r2SCAN predicts that Ru3 Ti1 (Pm3̄m) has a near-Fermi-level density of states (DOS, window half-width ≈ 0.2 eV) of 1.091 states/eV per atom, an avg. Fermi velocity vF of 4.605 10⁵ m/s, an arithmetic mean of the Voigt and Reuss shear moduli of 110.6 GPa, an isotropic Young's modulus in the Voigt–Reuss–Hill (VRH) scheme of 291.8 GPa, an elastic stiffness constant C11 of 367.5 GPa and an elastic stiffness constant C12 of 219.9 GPa.

MS-PBEl gives Ru1 V4 W1 (Cmmm) (-3% biaxial strain in the (001) plane, other dimensions held) a near-Fermi-level density of states (DOS, window half-width ≈ 0.2 eV) of 0.464 states/eV per atom.

PBEsol predicts that Ga1 Y1 (Cmcm) has a near-Fermi-level density of states (DOS, window half-width ≈ 0.2 eV) of 0.863 states/eV per atom and an avg. Fermi velocity vF of 2.939 10⁵ m/s.

rVV10 predicts that Cd1 N1 Se3 (R3̄) has a near-Fermi-level density of states (DOS, window half-width ≈ 0.2 eV) of 0.200 states/eV per atom, an arithmetic mean of the Voigt and Reuss shear moduli of 13.67 GPa, an isotropic Young's modulus in the Voigt–Reuss–Hill (VRH) scheme of 36.95 GPa, an elastic stiffness constant C11 of 90.76 GPa, an elastic stiffness constant C12 of 41.12 GPa and an elastic stiffness constant C13 of 26.46 GPa.

optB86b-vdW predicts that VNi5 (C2/m) (+1.5% uniaxial strain along [001], other dimensions held) has a near-Fermi-level density of states (DOS, window half-width ≈ 0.2 eV) of 1.052 states/eV per atom.

rev-vdW-DF2 predicts that Pd3 Zn1 (Pmmm) (on the lattice of Rh3Zn) (remark: doubtful: the average over energy may be far from the value at the Fermi level itself, and can even change the other way) has a near-Fermi-level density of states (DOS, window half-width ≈ 0.2 eV) of 0.870 states/eV per atom.

PBEsol predicts that V2Ru3Cu (P4/mmm) has a near-Fermi-level density of states (DOS, window half-width ≈ 0.2 eV) of 0.499 states/eV per atom, an arithmetic mean of the Voigt and Reuss shear moduli of 110.0 GPa, an isotropic Young's modulus in the Voigt–Reuss–Hill (VRH) scheme of 289.4 GPa, an elastic stiffness constant C11 of 400.2 GPa, an elastic stiffness constant C12 of 219.0 GPa and an elastic stiffness constant C13 of 184.2 GPa.

OFR2 gives Ag2 Cu1 Pt3 (P3̄m1) (+1% uniaxial strain along [11-20]) a near-Fermi-level density of states (DOS, window half-width ≈ 0.2 eV) of 0.429 states/eV per atom.

LDA predicts that Ag1 Au1 Ni2 (Fm3̄m) (on the lattice of Ni2AuSn) has a near-Fermi-level density of states (DOS, window half-width ≈ 0.2 eV) of 1.510 states/eV per atom, an avg. Fermi velocity vF of 1.762 10⁵ m/s, a spin polarisation near the Fermi level of -40.08 % and a highest spin moment of any atom of 0.189 Bohr magnetons.

vdW-DF-cx predicts that Ca2 Cu1 Rh3 (R3̄m) has a near-Fermi-level density of states (DOS, window half-width ≈ 0.2 eV) of 0.998 states/eV per atom.

PBEsol gives Pb3 Pt1 Sr1 (I4mm) (at 5 GPa) a near-Fermi-level density of states (DOS, window half-width ≈ 0.2 eV) of 0.319 states/eV per atom.

HSE06 predicts that NiAs-type IrSn has a near-Fermi-level density of states (DOS, window half-width ≈ 0.2 eV) of 0.289 states/eV per atom and an avg. Fermi velocity vF of 10.57 10⁵ m/s.

LDA gives Al2 Nb1 Ru3 (Cmmm) a near-Fermi-level density of states (DOS, window half-width ≈ 0.2 eV) of 0.364 states/eV per atom.

PBEsol gives Ru2 Si2 Sr1 Y1 (P4mm) a near-Fermi-level density of states (DOS, window half-width ≈ 0.2 eV) of 0.705 states/eV per atom, an arithmetic mean of the Voigt and Reuss shear moduli of 43.30 GPa, an isotropic Young's modulus in the Voigt–Reuss–Hill (VRH) scheme of 105.1 GPa, an elastic stiffness constant C11 of 190.6 GPa, an elastic stiffness constant C12 of 63.37 GPa and an elastic stiffness constant C13 of 37.17 GPa.

r²SCAN+rVV10 predicts that Ni3 Rh2 (Immm) (-1% biaxial strain in the (100) plane) has a near-Fermi-level density of states (DOS, window half-width ≈ 0.2 eV) of 0.972 states/eV per atom, a spin polarisation near the Fermi level of -62.69 % and a highest spin moment of any atom of 0.952 Bohr magnetons.

SCAN+rVV10 gives Ag1 Pt5 (Cmmm) a near-Fermi-level density of states (DOS, window half-width ≈ 0.2 eV) of 0.951 states/eV per atom.